| compound | system | theory | remark | E_vac − EF [eV] |
|---|---|---|---|---|
| VPBr | nanosheet, isotropic in-plane strain of +1% | PBEsol | doubtful | 4.16 |
| ReSSe | nanosheet | revPBE | doubtful | 4.08 |